According to rev-vdW-DF2, CH2CO adsorbed on Co(0001) has a minimum adsorbate–surface C–Co distance of 1.92 angstrom, a minimum adsorbate–surface O–Co distance of 1.97 angstrom, a longest C-H bond length in the adsorbate of 1.12 angstrom, a carbon–carbon bond length in the adsorbate of 1.44 angstrom and a C–O bond distance in the adsorbate of 1.29 angstrom. According to rev-vdW-DF2, Al/Co-terminated CoAl(110) with adsorbed CH₃CH(CH)NCH has a minimum adsorbate–surface C–Co distance of 1.91 angstrom, a minimum adsorbate–surface N–Al distance of 1.88 angstrom, a minimum adsorbate–surface N–Co distance of 1.99 angstrom, a minimum adsorbate–surface C–Al distance of 2.14 angstrom, a longest C-N bond length in the adsorbate of 1.48 angstrom and a longest C-C bond length in the adsorbate of 1.55 angstrom. At the r2SCAN+rVV10 level, benzene adsorbed on bare CoSi2(111), ending in a Si-Co-Si trilayer (coverage 0.91 per nm², intact) shows a shortest C-Co bond length between adsorbate and surface of 2.14 angstrom, a shortest C-Si bond length between adsorbate and surface of 2.07 angstrom and a largest change in C-C bond length on adsorption of 0.147 angstrom. According to rev-vdW-DF2, Co/Si-terminated CoSi(100) with adsorbed CH₂CNHCH has a minimum adsorbate–surface C–Co distance of 1.85 angstrom, a minimum adsorbate–surface C–Si distance of 1.86 angstrom, a longest C-H bond length in the adsorbate of 1.10 angstrom, a longest C-N bond length in the adsorbate of 1.42 angstrom, a N–H bond distance in the adsorbate of 1.02 angstrom and a carbon–carbon bond length in the adsorbate of 1.41 angstrom.